bare Co(0001), band of the symmetric Co-Cl stretch of Cl bonded to three Co (mixed with the motion of the slab's own bonds; one mode per cell) at the reacting site after the step MoO2Cl2 → MoO2Cl* + Cl*, 0.8 nm² cell / GGA-PBEsol (remark: such values missed their lab check in r2SCAN+rVV10; the product may have lower forms) / harm. freq.: 313 cm-1
zinc-blende aluminium arsenide, H–Be complex (H$_{\mathrm{i}}$–Be$_{\mathrm{Al}}$), charge 0, C3v symmetry, local vibrational mode: the 2nd highest of 5, 2-fold degenerate / PBEsol at r²SCAN's lattice / ω$_{harm}$ (64-site cell, 1 k-point): 558 cm-1
germanium-I, Sb–Al complex (SbGe–AlGe), at the measured lattice, charge 0, C3v symmetry, local vibrational mode: the highest of 2, 2-fold degenerate / RPBE / ω$_{harm}$ (64-site cell, 1 k-point): 402 cm-1
amorphous InGaZnO4 with 6.9 OH per nm², band of the Ga-O stretch of O bonded to Ga and Mo (mixed with the Mo-O stretch of O bonded to Ga and Mo; the higher in wavenumber of 2 such; one mode per cell) at the reacting site after the step O-H* + O-MoO2Cl* → (O)2MoO2* + HCl (earlier: MoO2Cl2 binds at O-H and loses Cl as HCl), 1.2 nm² cell / r²SCAN+rVV10 (remark: such values missed their lab check in r2SCAN+rVV10; one small patch, and a learned potential made the glass; the product may have lower forms) / harm. freq.: 532 cm-1 / ω$_{harm}$ (D in place of H): 531 cm-1
NH$_{2}$/NH-terminated amorphous Si$_{3}$N$_{4}$ (4.3 NH$_{2}$/nm², 4.3 NH/nm²), band of the Si-N stretch of NH2 bonded to Si (mixed with the motion of the slab's own bonds; the higher in wavenumber of 2 such; one mode per cell) at the reacting site after the step N-H* + HfCl4 → N-HfCl3* + HCl, cell area 1.2 nm² / rev-vdW-DF2 (remark: such values missed their lab check in r2SCAN+rVV10; one small patch, and a learned potential made the glass; the product may have lower forms) / harm. freq.: 886 cm-1
hydroxylated α-cristobalite SiO$_{2}$(101) (single silanols, 4.9 OH/nm²), band of the O-H stretch of weakly hydrogen-bonded OH bonded to Si (3 modes per cell) at the reacting site after the step O-SiMe3* + SiCl4 → O-SiCl3* + SiMe3Cl (earlier: SiMe3(NMe2) binds at O-H and loses NMe2 as HNMe2), cell area 1.6 nm² / r²SCAN+rVV10 (remark: such values missed their lab check in r2SCAN+rVV10; the product may have lower forms) / intensity-weighted average harmonic wavenumber: 3760 cm-1 / ω$_{harm}$ (D in place of H): 2739 cm-1
aminated m-HfO$_{2}$(001) (bridging NH$_{2}$: 3.8 nm⁻², bridging OH: 3.8 nm⁻²), band of the bend of NH bonded to three Hf (mixed with the twist of NH2 bonded to two Hf; bend of OH bonded to three Hf; the lower in wavenumber of 2 such; 2 modes per cell) at the reacting site after the step N-H* + HfCl4 → N-HfCl3* + HCl, cell area 1.1 nm² / rev-vdW-DF2 (remark: such values missed their lab check in r2SCAN+rVV10; the product may have lower forms) / intensity-weighted average harmonic wavenumber: 692 cm-1
bare Mo(110), gain peak (mostly the scissor of CH2 bonded to three Mo) in the infrared difference spectrum (after less before, reacting groups only, field normal to the surface, 20 cm-1 line width) of the step Me* → CH2* + H* (earlier: Me is adsorbed alone), 1.1 nm² cell / r²SCAN+rVV10 (remark: such values missed their lab check in r2SCAN+rVV10; the product may have lower forms) / harm. freq.: 1408 cm-1
clean W(110), gain peak (mostly the rock of CH3 bonded to N) in the infrared difference spectrum (after less before, reacting groups only, field normal to the surface, 20 cm-1 line width) of the step SiMe3(NMe2) → SiMe3* + NMe2*, cell area 1.1 nm² / r²SCAN+rVV10 (remark: such values missed their lab check in r2SCAN+rVV10; the product may have lower forms) / harm. freq.: 1188 cm-1
rutile germanium(IV) oxide [P4$_{2}$/mnm], Si–F complex (SiGe–FO), charge +1, C2v symmetry, local vibrational mode: the 2nd highest of 2, in a phonon gap / PBEsol at r²SCAN's lattice (remark: its lab check passed, but had no case like this; may lie within the host's longitudinal optical band) / harm. freq.: 473 cm-1
clean Ir(111), band of the antisymmetric Ru-C stretch of CH bonded to two C and Ru (mixed with the skeletal bend at CH bonded to two C and Ru; 2 modes per cell) at the reacting site after the step RuCp2 → Ru(C5H5)* + C5H5*, cell area 1.0 nm² / rev-vdW-DF2 (remark: such values missed their lab check in r2SCAN+rVV10; the product may have lower forms) / intensity-weighted average harmonic wavenumber: 323 cm-1
wurtzite GaN [P63mc], Na on Ga's site, charge 0, Cs but nearly C3v symmetry, local vibrational mode: the 3rd highest of 4, in a phonon gap / HSE06 at r²SCAN's lattice (remark: its lab check passed, but had no case like this) / harm. freq.: 455 cm-1
(2×1)-reconstructed Si(100) surface with each dimer atom capped by a single H, band of the C-H stretch of CH bonded to two C and Hf (8 modes per cell) at the reacting site after the step Si-H* + Hf(MeCp)2Me(OMe) → Si-Hf(MeCp)2(OMe)* + CH4, cell area 1.2 nm² / r²SCAN+rVV10 (remark: the product may have lower forms) / intensity-weighted average harmonic wavenumber: 3221 cm-1 / anharmonic wavenumber estimated from a Morse potential: 3095 cm-1 / ω$_{harm}$ (D in place of H): 2389 cm-1
zinc-blende indium monophosphide [F$\bar{4}$3m], Se–C complex (SeP–CP), charge 0, Cs symmetry, local vibrational mode: the 2nd highest of 3 / RPBE at r²SCAN's lattice / ω$_{harm}$ (64-site cell, 1 k-point): 532 cm-1
zinc-blende Si$_{0.5}$Ge$_{0.5}$, vacancy–C complex (VSi–CSi), an ordered alloy, charge -1, Cs symmetry, local vibrational mode: the highest of 3 / r2SCAN meta-GGA (remark: the ground state's spin is unsure; a nearby empty level may soften the modes too much; the cell may be too small) / harm. freq.: 522 cm-1 / ω$_{harm}$ (64-site cell, 1 k-point): 526 cm-1 / harmonic wavenumber ν̃ with the defect's carbon-12 atom replaced by carbon-13: 503 cm-1
alpha-Al2O3 [R-3c], Y on Al's site next to interstitial O, charge +1, C1 symmetry, local vibrational mode: the only one, mainly a stretch of O-O / HSE06 at r²SCAN's lattice (remark: its lab check passed, but had no case like this) / harm. freq.: 1274 cm-1
hexagonal lanthanum sesquioxide [P$\bar{3}$m1], vacancy–Al complex (VO–AlLa), charge +1, at a 6-fold site of O, C1 but nearly Cs symmetry, local vibrational mode: the highest of 4 / PBEsol at r²SCAN's lattice (remark: its lab check passed, but had no case like this) / harm. freq.: 642 cm-1
clean Ru(0001), band of the C-H stretch of CH2 bonded to C and three Ru (the lower in wavenumber of 2 such; one mode per cell) at the reacting site after the step ZnEt* → Zn* + Et* (earlier: ZnEt2 dissociates at its bond to Et), cell area 1.0 nm² / rev-vdW-DF2 (remark: such values missed their lab check in r2SCAN+rVV10; the product may have lower forms) / harm. freq.: 2314 cm-1
wurtzite AlN [P63mc], Hf on Al's site next to interstitial H, charge -1, C1 symmetry, local vibrational mode: the highest of 3, mainly a stretch of Hf-H / r2SCAN meta-GGA / harm. freq.: 1847 cm-1 / ω$_{harm}$ (defect H → D): 1317 cm-1
hydroxylated m-ZrO$_{2}$($\bar{1}$11) surface at a bridging OH coverage of 4.5 nm⁻², band of the bend of OH bonded to two Zr (the higher in wavenumber of 2 such; one mode per cell) at the reacting site before the step O-H* + O-HfCl3* → (O)2HfCl2* + HCl (earlier: HfCl4 binds at O-H and loses Cl as HCl), cell area 1.3 nm² / r²SCAN+rVV10 (remark: such values missed their lab check in r2SCAN+rVV10) / harm. freq.: 797 cm-1 / ω$_{harm}$ (D in place of H): 598 cm-1
zinc-blende gallium monoarsenide, O–Mg complex (OAs–MgGa), charge -2, Cs symmetry, local vibrational mode: the highest of 3 / r2SCAN meta-GGA / harm. freq.: 532 cm-1 / ω$_{harm}$ (64-site cell, 1 k-point): 524 cm-1 / harmonic vibrational frequency with ¹⁸O substituted for ¹⁶O at the defect O atom: 505 cm-1
4H-carborundum, vacancy–P complex (VSi–PSi), 4H polytype, charge -3, Cs symmetry, local vibrational mode: the highest of 3 found about its light atoms, mainly a stretch of C-P / PBEsol at r²SCAN's lattice (remark: the defect has a further local mode, which wasn't calculated) / harm. freq.: 1021 cm-1